tetragonal Ti$_{3}$W$_{2}$Zn [P4/mmm, tetragonal]
functional: r²SCAN
B$_{0}$: 160 GPa

orthorhombic Na$_{2}$TaNbO$_{4}$ [Pmma, orthorhombic]
functional: HSE
computed band gap: 2.31 eV